TiMoCu2 (Pmn21); DFT-LDA; DOS near E_F (about ±0.2 eV): 1.133 states/eV per atom
B20 rhodium monogermanide (P213), (001)-oriented surface, thickness t = 7.3 Å; DFT (PBEsol); surface energy γ: 1.3 J/m^2
Ti2N2FBr (Pmm2), two-dimensional (2D) nanosheet, thickness of 2 layers; DFT (PBEsol) (remark: doubtful); VBM depth below vacuum: 6.5 eV
LaY3Al8 (P-4m2), neutral La-on-Y antisite (next to 12 Al, 2 La and 2 Y), 24-atom cell; DFT (PBEsol); DOS near E_F (about ±0.4 eV): 0.528 states/eV per atom
ordered WS0.5Se1.5 (C2/m), two-dimensional (2D) nanosheet, thickness of 2 layers; r2SCAN+D3(BJ); cleavage energy: 0.5 J/m^2
NiClBr (R3m), two-dimensional (2D) nanosheet, thickness of 2 layers; PBE+D2 (remark: doubtful); VBM depth below vacuum: 5.4 eV
HfO2 (Pca21), (010) surface, 15.1 Å film; DFT-LDA; conduction band minimum below the vacuum level: 4.1 eV; vs measured: HfO2 (phase not stated): electron affinity 2.5 eV
ordered Rb0.5K0.5Cl (P4/mmm), (110)-oriented surface, thickness t = 9.4 Å; HSEsol; computed band gap: 6.1 eV
orthorhombic barium dichloride (Pnma), Te on the Cl site (12-fold site), x_Te = 12.5%; PBE+D3; net spin magnetic moment per cell: 1 μB; maximum local spin moment: 0.424 μB
Cd4Hg2SSe5 (P3m1), Te substituting for Se (site 5 of 5), 1 in 15; HSEsol; computed largest energy gap near the Fermi level: 0.634 eV; computed HOMO-LUMO gap: 0.634 eV
Mg3La3TlGa2 (P-6); PET-OMat-S (machine-learned potential); V/N: 27 Å³/atom
BaSnF6 (R-3), Bi substituting for Sn, 1 in 4; SevenNet-l3i5+D3(BJ) (machine-learned potential) (remark: doubtful: it relaxed to a cell whose proportions differ from the given one's by over 8%); substitution energy E_sub: 2.4 eV
Ag3Cd (P63/mmc), (0001) surface, 4.8 Å film; DFT (PBE); computed band gap: 0.0 eV
BiSbTe3 (R3m); MACE-MPA-0+D3(BJ) (machine-learned potential); V/N: 33 Å³/atom
PtSSe (P3m1); r2SCAN+rVV10; DOS near E_F (about ±0.4 eV): 0.094 states/eV per atom
CaMg2Sb2 (P-3m1), (0001)-oriented surface, thickness t = 22.7 Å; HSE06@PBE; VBM depth below vacuum: 4.2 eV